Computed values

Within DFT-PBE, the (100) surface of CoPtNi (P4/nmm) (5.3 Å film) is found to have a magnetization M of 0.99 Bohr magnetons per atom.

A neutral Li vacancy (next to 8 Li) in Li3As (Fm-3m) (64-atom cell, Li-rich) was studied in DFT-PBE, where its ΔEf equals 0.67 eV.

the (0 1 0) ordered CdS0.25Se0.75 surface (Cm, No. 8) (10.6 Å thick film) was studied in hybrid DFT (HSE06), where its calculated energy gap equals 2.42 eV.

Within WC, the (001) surface of rock-salt MgS (Fm-3m) (12.9 Å film) (remark: doubtful: it includes the strain energy of another functional's geometry) is found to have a surface energy σ of 0.49 J/m².

ordered Sn0.5Si0.5O2 (C2221, No. 20) was studied in DFT-PBE (remark: without LO-TO splitting), where its maximum zone-center phonon frequency (no LO-TO splitting) equals 1024 1/cm.

the (10-10) WZ gallium monoarsenide surface (17.5 Å thick film) was studied in DFT (r2SCAN), where its calculated energy gap equals 1.18 eV. When bulk GaAs (zincblende, F-43m) is measured, the band gap is 1.43 eV.

Within PET-OMat-S+D3(BJ) (machine-learned potential), ordered SnS0.5Se1.5 (P21/m, No. 11) is found to have an average volume per atom of 25.1 Å^3/atom.

A freestanding sheet of Sn2GeSe6 (C2/m, No. 12) (thickness 1 layer) was studied in r2SCAN+D3(BJ), where its energy of cleavage equals 0.30 J/m².

ZrTiSi2 (P21/m) was studied in DFT-PBE, where its average volume per atom equals 16.4 Å^3/atom.

Within PBE+D3(BJ), the (010) surface of Ba3Zn2As4 (C2/m) (4.5 Å film) (remark: doubtful: it includes the strain energy of another functional's geometry) is found to have a surface energy σ of 0.78 J/m².

the (1 0 0) ordered W0.5Mo0.5Si2 surface (Cmmm, No. 65) (6.8 Å thick film) was studied in DFT-PBE, where its DOS within ~0.2 eV of EF equals 0.661 states/eV per atom.

TiCoCuAl (P4mm, No. 99) was studied in DFT-PBEsol, where its calculated energy gap equals 0.00 eV.

the (1 0 0) trirutile cobalt(II) antimonate surface (4.7 Å thick film) was studied in DFT-PBEsol, where its magnetization M equals 0.35 Bohr magnetons per atom.

A sheet of Hf4Se3S5 (Cm) (1 layer) was studied in r2SCAN+rVV10, where its calculated energy gap equals 1.16 eV.

the (10-10) ZrTa2C3 surface (P-3m1, No. 164) (8.4 Å thick film) was studied in DFT-PBE, where its surface energy σ equals 3.53 J/m².

Within DFT (r2SCAN), a Hf_Sr center in SrAg2 (Imma, No. 74) (1-in-8 replacement) is found to have a DOS within ~0.4 eV of EF of 0.505 states/eV per atom.

Within RPBE, the (010) surface of Ba3Cd2As4 (C2/m) (9.3 Å film) is found to have an EA of 2.46 eV.

Within DFT-PBEsol, P substituting for Si in Ge3Si (R3m) (1 in 7) is found to have a calculated width of the largest electronic gap close to EF of 0.265 eV and a calculated energy gap between occupied and unoccupied states of 0.000 eV.

Within DFT (r2SCAN), VW2SiGe5 (Cm, No. 8) is found to have an enthalpy of formation of -0.01 eV atom⁻¹.

Within SevenNet-0 (machine-learned potential), a neutral C_i center in orthorhombic ruthenium diboride (B-rich limit, 24-atom supercell) is found to have a ΔEf of 3.36 eV.

Within DFT (r2SCAN), the (10-10) surface of HgTe (P3221) (13.7 Å film) is found to have an EA of 4.02 eV. When HgTe (F-43m) is measured, the electron affinity is 5.5 eV.

A sheet of SnO was studied in DFT (LDA), where its calculated width of the largest electronic gap close to EF equals 3.002 eV and its calculated energy gap between occupied and unoccupied states equals 3.002 eV.

Within hybrid DFT (HSE06), the (0 0 1) Li2HOI surface (Pnma, No. 62) (13.2 Å thick film) is found to have a calculated Eg^dir of 4.772 eV.

Within PBE+D3(BJ), K2Na3CuSb2 (R3m, No. 160) is found to have a calculated energy gap of 0.82 eV.